Computed values

Q: What does PBE give for CuS2Zn in P3m1?
A: The lowest Γ-point phonon frequency excluding acoustic modes (imaginary reported as negative) is 63.28 cm-1.

Q: What does PBE give for NiAs-type IrSn?
A: The N(E) within ~0.2 eV of EF is 0.385 states/eV per atom and the Fermi velocity averaged over the Fermi surface is 7.896 10⁵ m/s.

Q: What does PBEsol give for the (11-20) surface of ScInAlN3 in P3m1 (7.8 Å film)?
A: The surface energy per unit area is 2.27 J/m^2.

Task: estimate the LDA result for a slab model of the (100) surface of B2Ta3 (thickness ~9 Å, V replacing the outermost Ta atoms).
Answer: N(E) within ~0.2 eV of EF 0.651 states/eV per atom

Task: estimate the r²SCAN result for the (1 1 0) face of AgCu2Pt in Pmm2 (d_slab = 4.4 Å) (remark: doubtful).
Answer: N(E) within ~0.2 eV of EF 0.464 states/eV per atom

Task: estimate the PBEsol result for a neutral Sn vacancy defect (Vac(Sn)) in spinel O4SnZn2 (pure-element reservoirs, 28-atom supercell).
Answer: energy of formation 8.79 eV

Task: estimate the PBE result for the (11-20) surface of AgBiS2 in R-3m (4.0 Å film).
Answer: IP 4.68 eV

Q: What does optB88-vdW give for a sheet of PtPBr in P3m1 (3 layers) (remark: doubtful)?
A: The IP is 5.37 eV.